{"compound": "AcAgCl4", "space_group": "No. 12", "method": "r2SCAN+rVV10", "splitting of the top two valence bands [eV]": 0.92}
{"compound": "VRuIr", "space_group": "Cmcm", "system": "99Ru Mössbauer spectrum", "method": "r2SCAN", "Ru IS vs. Ru metal [mm/s]": 0.05, "Mössbauer quadrupole coupling of ruthenium [mm/s]": 0.17, "main component Vzz of the EFG tensor at Ru [×10²¹ V/m²]": 2.16, "EFG asymmetry (Ru)": 0.17}
{"compound": "NpCl2F2", "space_group": "No. 2", "method": "r2SCAN+rVV10", "calculated smallest direct band-gap energy Eg,dir [eV]": 1.50, "calculated SOC-corrected band gap [eV]": 1.33}
{"compound": "Hf2AuAl3", "space_group": "No. 166", "method": "r2SCAN", "hafnium site moment [μ_B]": 0.21}
{"compound": "Mg3Zn2", "space_group": "Immm", "method": "r2SCAN", "small-sphere absorption in water over the 400–700 nm range [μm²/μm³]": 6.7, "small-sphere absorption in water over the 700–1350 nm range [μm²/μm³]": 2.4}
{"compound": "CsHg2AlSe4", "space_group": "I222", "method": "r2SCAN+rVV10", "hole eff. mass (b direction) [m0]": 1.4, "effective hole mass parallel to a [m0]": 2.4, "hole mass parallel to the c-axis [m0]": 4.4}
{"compound": "Mn2(SO4)3", "space_group": "No. 15", "method": "HSE06", "calculated smallest direct band-gap energy Eg,dir [eV]": 2.84}
{"compound": "RbAgYBr5", "space_group": "No. 15", "method": "r2SCAN+rVV10", "calculated smallest direct band-gap energy Eg,dir [eV]": 3.39}
{"compound": "Ca2IrGa7", "space_group": "No. 115", "method": "r2SCAN", "absorptive part of the interband relative permittivity at 0.5 eV": 43, "absorptive part of the interband relative permittivity at 0.75 eV": 34, "absorptive part of the interband relative permittivity at 1 eV": 27, "absorptive part of the interband relative permittivity at 1.25 eV": 26, "absorptive part of the interband relative permittivity at 1.5 eV": 17, "absorptive part of the interband relative permittivity at 2 eV": 34}
{"compound": "MnIr3", "space_group": "No. 59", "method": "r2SCAN + SOC", "magnetocrystalline anisotropy K [MJ/m³]": 11.4, "magnetocrystalline anisotropy (MCA) [meV per magnetic atom]": 4.0}
{"compound": "NbWRh6", "space_group": "No. 187", "method": "r2SCAN", "reflectance (λ = 450 nm) [%]": 69, "reflectance (λ = 550 nm) [%]": 63, "reflectance (λ = 633 nm) [%]": 62, "reflectance (λ = 650 nm) [%]": 62}
{"compound": "LiHgSBr", "space_group": "No. 51", "method": "HSE06", "calculated smallest direct band-gap energy Eg,dir [eV]": 3.78, "calculated SOC-corrected band gap [eV]": 3.71, "calculated lowest direct bandgap including spin-orbit interaction [eV]": 3.71}
{"compound": "TaV4Mo5", "space_group": "No. 123", "method": "r2SCAN", "absorptive part of the interband relative permittivity at 0.5 eV": 58, "absorptive part of the interband relative permittivity at 0.75 eV": 33, "absorptive part of the interband relative permittivity at 1 eV": 30, "absorptive part of the interband relative permittivity at 1.25 eV": 29, "absorptive part of the interband relative permittivity at 1.5 eV": 29, "absorptive part of the interband relative permittivity at 2 eV": 26}
{"compound": "Ti4ZnInC2", "space_group": "P-6m2", "method": "r2SCAN", "reflectance (λ = 450 nm) [%]": 47, "reflectance (λ = 550 nm) [%]": 46, "reflectance (λ = 633 nm) [%]": 44, "reflectance (λ = 650 nm) [%]": 43}
{"compound": "ScZrPt6", "space_group": "No. 123", "method": "r2SCAN", "scandium 3d density of states at the Fermi energy per eV per scandium atom": 0.091, "zirconium 4d density of states at the Fermi energy per eV per zirconium atom": 0.096, "platinum 5d density of states at the Fermi energy per eV per platinum atom": 0.45}
{"compound": "X2-Lu2SiO5", "space_group": "C2/c", "method": "r2SCAN", "Pugh's ductility index (B/G)": 1.62, "longitudinal acoustic velocity [km/s]": 5.20, "transverse elastic wave velocity vt [km/s]": 3.03, "average sound velocity [km/s]": 3.36, "characteristic Debye temperature Θ [K]": 428, "κL,min [W/m-K]": 1.1}
{"compound": "Ti4FeSi", "space_group": "No. 124", "method": "r2SCAN", "occupation n_3d per Ti atom": 2.9, "band center ε_3d − EF of occupied Ti states [eV]": -1.39, "occupation n_3d per Fe atom": 6.8, "band center ε_3d − EF of occupied Fe states [eV]": -2.45, "occupation n_3p per Si atom": 3.2, "band center ε_3p − EF of occupied Si states [eV]": -3.43}
{"compound": "KSe2Br4", "space_group": "No. 1", "method": "r2SCAN+rVV10", "me* [m0]": 2.60}
{"compound": "Mg2Pt4Al3", "space_group": "No. 64", "method": "r2SCAN", "real permittivity ε′ at 633 nm": -11, "imaginary part of the dielectric function at 633 nm": 14}
{"compound": "Zr3Co2Zn3", "space_group": "P-62m", "method": "r2SCAN", "mean atomic volume [A^3/atom]": 16.6}
{"compound": "LaNiGe", "space_group": "I41md", "method": "r2SCAN", "absorptive part of the interband relative permittivity at 3 eV": 10, "absorptive part of the interband relative permittivity at 5 eV": 8.3}
{"compound": "PbIBr2", "space_group": "C2/m", "method": "HSE06", "calculated VBM–CBM gap [eV]": 2.58}
{"compound": "H2Si2O3", "space_group": "R-3", "method": "r2SCAN+rVV10 shifted to the HSE06 gap", "photon energy at which the direct absorption coefficient reaches 1 μm⁻¹ [eV]": 8.81, "calculated excess of the optical onset over the energy gap [eV]": 0.72, "photon energy at which the direct absorption coefficient reaches 10 μm⁻¹ [eV]": 8.99, "absorption coefficient at 589 nm from direct transitions [per μm]": 0.00, "ideal solar cell efficiency for a 0.5 μm thick absorber with direct absorption only [%]": 0.0}
{"compound": "Al2S3", "space_group": "No. 12", "experiment": "Al2S3 (P61): formation enthalpy -1.501 eV/atom (single crystal, 298 K)", "method": "r2SCAN", "enthalpy of formation [eV/atom]": -1.22}